Simulation summary

* C1 Si1 V3 [Pnma], neutral Si vacancy, 40-atom cell, from the pure elements: DFT-PBEsol E_form 3.75 eV
* Bi1 In10 Sn4 [I4/m], neutral Sn vacancy, 30-atom cell, from the pure elements: DFT-PBEsol (remark: doubtful) E_form 0.09 eV
* Cd1 Mg1 Se3 Zn1 [P3m1], neutral Cd antisite on the Zn site (site 2 of 2), 48-atom cell, from the pure elements: GAM (remark: doubtful: it includes the strain energy of another functional's geometry) E_form 0.25 eV
* Ir1 Pd1 Pt6 [P4/mmm], neutral Pd vacancy, 32-atom cell, from the pure elements: GAM (remark: doubtful: it includes the strain energy of another functional's geometry) E_form 1.13 eV
* S3 Zr2 [P-31c], neutral Zr vacancy (site 1 of 3), 40-atom cell, S-rich: DFT (r2SCAN) E_form -1.65 eV
* Cu1 Se4 Ta4 Te4 [I-4m2], neutral B interstitial, 26-atom cell, from the pure elements: BEEF-vdW (remark: doubtful: it includes the strain energy of another functional's geometry) E_form 1.58 eV
* Ca2TiO4 [Fddd], neutral Ti vacancy, 28-atom cell, from the pure elements: DFT (LDA) (remark: doubtful: it includes the strain energy of another functional's geometry) E_form 16.12 eV
* Ba1 Cu2 P2 [P4/nmm], neutral H interstitial, 30-atom cell, from the pure elements: DFT (r2SCAN) E_form 0.09 eV
* Ag16 Ca6 N1 [Im-3m], neutral Ca vacancy, 46-atom cell, from the pure elements: hybrid DFT (HSE06) (remark: doubtful: it includes the strain energy of another functional's geometry) E_form 1.90 eV
* Mo4 V5 [I4/mmm], neutral N interstitial, 27-atom cell, Mo-rich: DFT (r2SCAN) E_form -2.34 eV
* Pt12 Sc1 Sn3 [P4/mmm], neutral Pt vacancy (site 1 of 5), 32-atom cell, from the pure elements: PET-MAD-S 1.6 (machine-learned potential) E_form 2.07 eV
* Ca4CuGa [I422], neutral O interstitial, 24-atom cell, from the pure elements: MACE-MPA-0 (machine-learned potential) E_form -5.34 eV